Simulation summary

| Formula | Space group | Case | Theory | Average nearest-neighbor distance ⟨dNN⟩ [Å] | Distance between the top and bottom atomic planes of the slab [Å] | Shortest interatomic distance [Å] |
|---|---|---|---|---|---|---|
| rutile SnO2 | P42/mnm | (001) surface, 8.1 Å film | GGA-PBE | 2.026 | 6.723 | 1.984 |
| anhydrite (calcium sulphate) | Cmcm | (001) surface, 10.5 Å film | r²SCAN | 1.616 | 9.378 | 1.457 |